Hf2TiN3 (space group I4/mmm) by r2SCAN+DMFT at 600 K with no U on the anions, paramagnetic, from the conductivity under 0.5 eV → ħω_p (DMFT, σ(ω) integrated from 0 to 0.5 eV) 6.62 eV
Mg4Ni6Ge2AsO16 (space group R3m), double counting: following, bands: r2scan, kelvin: 600, wavelength: 5000 by r2SCAN+DMFT at 600 K with no U on the anions, paramagnetic, from the conductivity under 0.5 eV → ħω_p (DMFT, σ(ω) integrated from 0 to 0.5 eV) 1.93 eV
La6Co2Ga (space group Immm), double counting: fixed, kelvin: 600, wavelength: 555 by r2SCAN+DMFT at 600 K with a fixed double counting, paramagnetic, from the conductivity under 0.5 eV → ħω_p (DMFT, σ(ω) integrated from 0 to 0.5 eV) 3.56 eV
lithium iron arsenide (space group I-4m2), u: 9.0, j: 1.0, double counting: fixed, bands: r2scan, kelvin: 600, wavelength: 5000 by r2SCAN+DMFT at 600 K with U = 9 eV, J = 1 eV, no U on the anions and a fixed double counting, paramagnetic, from the conductivity under 0.5 eV → ħω_p (DMFT, σ(ω) integrated from 0 to 0.5 eV) 2.90 eV